formula, case, theory, local magnetic moment in the atomic spheres of the N at 55.15 fs [μB], local magnetic moment in the atomic spheres of the N at 74.76 fs [μB], local magnetic moment in the atomic spheres of the N at 97.22 fs [μB]
bare GaN(10-10) slab, "recoil ejection of N from the surface, N atom 0.91 Å below the topmost atom, with 4 N-Ga bonds to the surface, 9.16 eV recoil along the outward surface normal, 0.99 nm² cell, 0 K, single trajectory", r2SCAN molecular dynamics, 1.71, 1.82, 1.88